crystal, space group, theory, result
BaMg2N2, P-3m1, r2SCAN meta-GGA, average Bader volume of Ba 23.8 Å^3; average Bader volume of Mg 5.6 Å^3; average Bader volume of N 21.7 Å^3
Nb6FeIn, Pm-3, r2SCAN meta-GGA, average Bader volume of Nb 17.4 Å^3; average Bader volume of Fe 16.5 Å^3; average Bader volume of In 20.5 Å^3